DFT results

Q: What does HSE (25% exact exchange, 33% in cubic BN) defect energies in mass action give for BAs:Be (N_Be = 10^19.73 cm⁻³, T$_{growth}$ = 800 °C, anion share = 1) (remark: in holes, at the solubility limit)?
A: The log₁₀(doping limit/cm⁻³) is 18.67.

Task: estimate the VASP (PBEsol with hybrid band edges) result for AlSb:Be (N_Be = 10^19.9 cm⁻³, T$_{growth}$ = 900 °C, anion share = 0.7) (remark: in holes, at the solubility limit).
Answer: log₁₀(doping limit/cm⁻³) 19.47

Task: estimate the DFT code (r2SCAN) result for MgTe, doped with 10^16.5 cm⁻³ Na, grown at 325 °C with anion share 1 (remark: in holes, at the solubility limit).
Answer: log₁₀(doping limit/cm⁻³) 15.65

Q: What does VASP (PBEsol with hybrid band edges) give for BP–BAs alloy (40% BAs) doped with Be to 10^18.5 cm⁻³, grown at 900 °C, anion share 0 and a hydrogen partial pressure of 10^−3 bar, with a post-growth anneal at 575 °C (remark: in holes, at the solubility limit)?
A: The log₁₀(doping limit/cm⁻³) is 18.50.

Task: estimate the DFT code (r2SCAN) result for WS$_2$:Nb (N_Nb = 10^20.55 cm⁻³, T$_{growth}$ = 1100 °C, anion share = 1) (remark: in holes, at the solubility limit).
Answer: log₁₀(doping limit/cm⁻³) 20.70

Task: estimate the DFT code (r2SCAN) result for SnS, doped with 10^18.75 cm⁻³ Na, grown at 520 °C with anion share 1 (remark: in holes, at the solubility limit).
Answer: log₁₀(doping limit/cm⁻³) 20.51

Q: What does our DFT code (r2SCAN) give for GaAs:Be (N_Be = 10^19.65 cm⁻³, T$_{growth}$ = 850 °C, anion share = 0.5) (remark: in holes, at the solubility limit)?
A: The log₁₀(doping limit/cm⁻³) is 20.64.

Q: What does our DFT code (r2SCAN) give for ZnTe:As (N_As = 10^17 cm⁻³, T$_{growth}$ = 1000 °C, anion share = 0.95) (remark: in holes, at the solubility limit)?
A: The log₁₀(doping limit/cm⁻³) is 19.52.